DFT results

crystal & symmetry & system & functional & remark & result \\
\hline
otherwise bare GaN(10-10) with its in-plane lattice constants changed by +3.0% & - & reaction H* + H* → H2(g) (recombinative desorption) at two bonded surface atoms (Ga-H and N-H), 1.40 nm² cell & RPBE//r2SCAN+rVV10 & r2SCAN+rVV10 missed its lab check on barriers & E$_{a}$ 2.32 eV; reverse barrier from the adsorbed products 0.75 eV \\
cobalt disilicide (CoSi$_{2}$) & Fm-3m, cubic & freestanding (111) thin film (t = 2.45 nm), 24 atomic layers, both faces Si-terminated and cut 0.77 Å above the next Co layer, 300 K, current along [10-1] & RPBE on rescaled r2SCAN geometries & not checked against measurements & width-normalized ballistic conductance at ΔE$_{F}$ = -0.2 eV 26.1 G₀/nm; width-normalized ballistic conductance at ΔE$_{F}$ = -0.1 eV 23.9 G₀/nm; width-normalized ballistic conductance at ΔE$_{F}$ = +0.1 eV 22.7 G₀/nm; width-normalized ballistic conductance at ΔE$_{F}$ = +0.2 eV 20.1 G₀/nm \\